Calculated properties

r2SCAN+rVV10 predicts that the band of the rock of NH2 bonded to Al (mixed with the Al-N stretch of NH2 bonded to Al; 4 modes per cell) at the reacting site before the step N-H* + Hf(NMe2)4 → N-Hf(NMe2)3* + HNMe2 on (NH₂ + H)/AlN(10-10) at full coverage (one NH₂ atop each surface Al, one H atop each surface N) (0.9 nm² surface cell) (remark: less sure, as it couples to atoms that were held) has an intensity-weighted mean harmonic frequency of 726 cm-1 and a vibrational wavenumber in the harmonic approximation with hydrogen exchanged for deuterium of 552 cm-1.

r2SCAN with half a core hole predicts that an O atom (neighbours Zn at 1.89 Å (which has 4 O), Zn at 2.00 Å (4 O), In at 2.06 Å (6 O), Zn at 2.22 Å (5 O)) in amorphous multicomponent oxide with In, Ga and Zn cations in a mole ratio of 2:1:2 (no defects, quench no. 4, restructured to lower energy, spectral broadening 1 eV, energy calibration based on the experimental peak position of ZnO) (remark: not checked against measurements; a learned potential made the glass) has an O K-edge XAS peak cross-section (1st of 2 peaks) of 1.00 Mb and an O K-edge absorption cross section at the 2nd of 2 peaks of 0.77 Mb.

rev-vdW-DF2 predicts that a bilayer of WSSe (Se-W-S from the bottom) on WSe2 midway between AbA BcB and AbA CaC stacking (stacking sequence read from the bottom up, capital letters denote anions, lattice-matched by strain) (remark: not checked against measurements; sensitive to the choice of valence shells) has a ΔE relative to AbA BcB stacking of 15.24 meV per unit cell and a vertical separation between the closest atomic planes of neighboring layers of 3.325 angstrom.

rev-vdW-DF2 predicts that Ru(MeCp) adsorbed on Ru(0001) has a d_min(Ru_ads-Ru_surf) of 2.44 angstrom, a r_max(Ru–C), adsorbate-internal bonds of 2.30 angstrom and a largest C-C bond length inside the adsorbate of 1.49 angstrom.

r²SCAN gives an O atom (bonded to 3 In and 1 Ga; to 2 In and 1 Ga without the defect; 3.07 Å from the defect) at an O vacancy holding one H (charge +1; as H on metal; the missing O was bonded to 1 In, 1 Ga and 1 Zn; nearest metals Zn at 1.8 Å, Ga at 2.0 Å, In at 2.7 Å, Zn at 3.3 Å and Zn at 3.4 Å) in amorphous In-Ga-Zn oxide (In:Ga:Zn = 5:1:6) (remark: such values missed their lab check; a learned potential made the glass) an electric quadrupole coupling constant C_Q of the O-17 nucleus of -4.10 MHz and an EFG asymmetry parameter η of 0.57.

PBEsol predicts that the band of the O-H stretch of hydrogen-bonded OH bonded to Si (the 2nd highest in wavenumber of 3 such; one mode per cell) at the reacting site before the step O-H* + HfCl4 → O-HfCl3* + HCl on amorphous SiO₂ surface carrying 4.1 × 10¹⁴ OH/cm² (1.5 nm² surface cell) (remark: not checked against measurements; one small patch, and a learned potential made the glass; rough, from few k-points) has a total in-plane IR intensity per cell (both components added) of 480 km/mol.

HSE06 gives a Si dangling bond (Si₂Ge back-bonds) near the interface of HfO₂/SiO₂ with Si₀.₅Ge₀.₅(001) strained to the Si lattice (0.6 Å into the Si0.5Ge0.5 from interface 4, the lower (001) face of Si0.5Ge0.5 against SiO2, total charge 0, reaction: Si• + H2 → Si-H + H) (remark: one path at one site in one model; the released atom ends up bonded, not free; the products have a lower arrangement; this method missed its lab check) an E_FS − E(DB⁰) − E(H₂, gas) of 0.56 eV.

rev-vdW-DF2//r2SCAN+rVV10 predicts that the removal of one surface atom as Mo(g) on Mo(110)-(2×1)-O (0.5 ML, threefold hollow sites) after adsorption of 7.2 Cl atoms/nm² (1.12 nm² supercell) (remark: not checked against measurements; a rebuilt layer, which a real surface needn't reach; an upper bound) has an E_removal (easiest site found, any ligands from the surface) of 6.97 eV.

B3LYP-D4/C-PCM predicts that the first transition state in the aqueous oxidation of the Si-Si bond of Si(SiH3)(OH)2-SiH3 (a cluster model of silicon) by peracetic acid (3 further explicit waters, etchant at 1 mol/L, multistep oxidation; at this point: Si-O forms and 3 H transfers) has a length of the Si–Si bond to the leaving group of 2.372 angstrom, a magnitude of the imaginary frequency ν‡ of 481 cm-1, a Si···O distance for the bond being formed of 1.942 angstrom and a ∠(incoming group···central atom–leaving group) of 82 deg.

PBE0-D3(BJ)//ωB97X-D3(BJ) predicts that gaseous WO(OH) (name: hydroxooxotungsten) (remark: the doublet is spin-contaminated, so the true gap may differ much) has a doublet–quartet electronic energy gap (E_D − E_Q) of 0.46 eV.

r²SCAN gives a solute Ti atom at the [1-10] symmetric tilt CSL boundary Σ27(115) in fcc Cu (areal solute density 1/1.00 nm⁻²) (remark: this method missed its lab check) an energy change on moving the solute from a substitutional site in bulk Cu to the most stable segregation site of -0.41 eV.

B2GP-PLYP-D3(BJ)//ωB97X-D3(BJ) predicts that gaseous SiH2F2 (name: difluorosilane) (remark: the ion is at best metastable) has an AEA of -0.90 eV.

rev-vdW-DF2//r2SCAN+rVV10 gives the reaction HF(g) → HF(surface, split or whole) on initially clean GaAs(110) with 0.7 adsorbed HF molecules per nm² (1.35 nm² supercell) (remark: r2SCAN+rVV10 missed its lab check on metals) a mean differential reaction energy over the range from zero to this coverage of -0.76 eV.

DD-RSH-CAM predicts that C on N's site in InAl7N8 (Cm) (an ordered alloy, on the 2a site with 4 Al neighbours at a mean 1.92 Å) (remark: this charge state isn't settled) has a d_NN(C–Al) at q = 0 of 1.98 angstrom, a C displacement from the ideal lattice site, charge state 0 of 0.08 angstrom, a d_NN(C–Al) at q = -1 of 1.93 angstrom and a C displacement from the ideal lattice site, charge state -1 of 0.04 angstrom.

ωB97X-D3(BJ) gives gaseous RuI(CO)⁻ (triplet, anion of: carbonyliodoruthenium) a distance between the ruthenium and iodine atoms of 2.695 angstrom, a distance between the ruthenium and carbon atoms of 1.808 angstrom and an angle C-Ru-I of 180 deg.

rev-vdW-DF2 predicts that the orthorhombic SiTi(111) surface (Pnma) (outer planes as cut: Si/Ti/Si/Si at depths of 0.0/0.1/0.8/1.1 Å, axes: 6.5 × 3.6 × 5.0 Å) (remark: not checked against measurements) has an E_vac − E_F of 4.4 eV.

r²SCAN predicts that a Zn atom (bonded to 4 O at 1.92 to 2.18 Å) in amorphous InGaZnO4 of low density (5.24 g/cm³) (defect-free, quenched sample 4) (remark: such values missed their lab check; a learned potential made the glass) has a C_Q (e²qQ/h) of ⁶⁷Zn of 31.9 MHz and an EFG asymmetry parameter η of 0.13.

r²SCAN gives interfacial Si in the Rh(111)/SiO₂(0001) coincidence interface (crystalline SiO₂, α-quartz structure, O-terminated) (one solute per 0.81 nm² of interface, lattice-matched at 13:4 surface cells with a 13.9° twist, mismatch strain of -1.5% and -1.5% taken up by SiO₂) (remark: not checked against measurements; an idealized interface, with no sites tried inside the SiO2; a lower, rearranged form isn't counted; the host has moments that may be an artifact; the fracture surfaces are metastable; the bare oxygen-rich face may have a lower form) a fracture-surface segregation energy of a solute in Rh, from a bulk substitutional site to the Rh fracture surface, negative if bound of -1.13 eV.

CCSD(T)//PBE0-D3(BJ) predicts that the gas-phase reaction La(iPr)3 → La(iPr)2 + iPr (remark: not checked against measurements; the program warned about an electronic state) has a BDE_298 of 247.7 kJ mol⁻¹.

harmonic transition-state theory on optB88-vdW//rev-vdW-DF2 predicts that the reaction Co(CH2CHCH2)* → Co* + CH2CHCH2* on Co/Si-terminated CoSi(100) precovered with 15.4 Si per nm² (supercell area of 1.17 nm²) (remark: the same calculation in rev-vdW-DF2 missed its lab check on clean surfaces' barriers; the surface itself rearranges; the layer rearranges into a higher form than its reference, and a lower one may exist) has a log10(k_f/s⁻¹) at 200 °C of 3.2, a log10(k_f/s⁻¹) at 300 °C of 4.9, a log10(k_f/s⁻¹) at 400 °C of 6.2 and a lg(k_rev/s⁻¹) at 300 °C, site-normalised, unit coverages of -4.8.

LDA gives a 3-layer stack of InSe in AbbA BaaB AbbA stacking (stacking order: bottom → top, anions: uppercase) (remark: not checked against measurements) a vertical distance between the adjacent surface atomic planes of layers 1 and 2, counted from the bottom of 2.953 angstrom and a vertical distance between the adjacent surface atomic planes of layers 2 and 3, counted from the bottom of 2.953 angstrom.

ωB97X-D3(BJ) predicts that gaseous ZrCl4(NMe3) (name: tetrachloro(trimethylamine)zirconium) has a ZPVE of 3.535 eV.

rev-vdW-DF2//r2SCAN+rVV10 predicts that the reaction SiH4(g) → SiH3* + H* (dissociative adsorption; SiH3 goes to the Ge atom and H to the Si atom) at neighbouring atoms of two dimers in one row (bare Si and bare Ge) on clean Si(001)-(2×1) surface (2.36 nm² supercell) (remark: not checked against measurements; a state with two lone dangling bonds may have a lower, spin-polarized form) has a product energy referenced to the separated reactants of -1.35 eV.

transition-state theory on r2SCAN+rVV10 gives MoF6 adsorbed on a full inhibitor layer of butanethiol (bound by BuSH → C4H9S* + ½ H2; 5.6 per nm²), less one molecule per cell, on clean (100)-oriented TiN surface (surface cell area 1.78 nm²) (remark: not checked against measurements; it binds more strongly between the inhibitors; the adsorbed precursor is ionized, so this holds only at about one per cell; the reference layer relaxed to a lower form; with estimated vibrations) an activation energy for molecular desorption from the Arrhenius equation at 400 °C of 0.97 eV, a log10 A (s⁻¹), molecular desorption, 400 °C of 15.3, a log10(k_des/s⁻¹) for molecular desorption at 250 °C of 5.9, a log10(k_des/s⁻¹) for molecular desorption at 400 °C of 8.0 and a log10(k_des/s⁻¹) for molecular desorption at 550 °C of 9.3.